Calculated properties

We ran r2SCAN meta-GGA on V<sub>Pt</sub> (q = 0) (site 2 of 5) in monoclinic Y<sub>2</sub>Pt<sub>8</sub>P in Cm (33-atom cell, from the pure elements) and found that its formation enthalpy is 1.91 eV. When monoclinic Zn<sub>2</sub>SnAs<sub>3</sub> in Cc is calculated with DFT (PBEsol), the bulk modulus K is 62 GPa. We ran vdW-DF2 on Ga<sub>As</sub> (site 1 of 3) in orthorhombic CuGe<sub>3</sub>As<sub>4</sub> in Pmn2<sub>1</sub> (1 in 16) (remark: doubtful: it includes the strain energy of another functional's geometry) and found that its substitution energy E<sub>sub</sub> is -0.69 eV. When Hg<sub>i</sub> (q = 0) in orthorhombic ordered Cd<sub>0.2</sub>Hg<sub>0.8</sub>S<sub>0.4</sub>Se<sub>0.6</sub> in Imm2 (30-atom cell, from the pure elements) is calculated with r²SCAN+rVV10 (remark: doubtful: it includes the strain energy of another functional's geometry), the formation enthalpy is 1.59 eV. We ran PBEsol+DMFT on a (110) film of VCoAs (about 8 Å thick (on the ordered crystal's own axes)) and found that its largest screened d-shell local moment in the paramagnetic phase is 0.841 μB and its max. instantaneous d moment is 2.117 μB. When orthorhombic Mn<sub>2</sub>Fe<sub>3</sub>Al<sub>3</sub> in Immm is calculated with DFT (PBEsol), the min. optical phonon freq. at Γ (imag. as negative) is 129.4 cm^-1. When the (010) surface of TiMo3 in Cmmm (9.0 Å film) is calculated with HSE06 hybrid DFT (remark: doubtful), the DOS near E<sub>F</sub> (about ±0.2 eV) is 0.808 states/eV per atom. We ran r2SCAN meta-GGA on V<sub>Si</sub> (q = 0) (4-fold site) in triclinic Pt<sub>2</sub>GeSi<sub>2</sub> in P-1 (30-atom cell, from the pure elements) and found that its formation enthalpy is 1.90 eV. We ran MACE-MPA-0 (machine-learned potential) on VSnS4 in Imma and found that its formation energy from the elements is -0.56 eV per atom. When Fe4Co7Pt3 in P4mm is calculated with DFT (PBEsol), the DOS near E<sub>F</sub> (about ±0.4 eV) is 0.917 states/eV per atom, the spin polarization around the Fermi energy is -48.97 % and the maximum local spin moment is 2.734 μB. When hexagonal Au<sub>3</sub>Ag<sub>2</sub>In in P-6m2 is calculated with DFT (PBEsol), the average volume per atom is 17.7 Å³/atom. We ran DFT-LDA on a (010) slab of monoclinic ordered CdS<sub>0.4</sub>Se<sub>0.2</sub>Te<sub>0.4</sub> in Cm (8.7 Å film) (remark: doubtful: it includes the strain energy of another functional's geometry) and found that its specific surface energy is 0.38 J/m^2.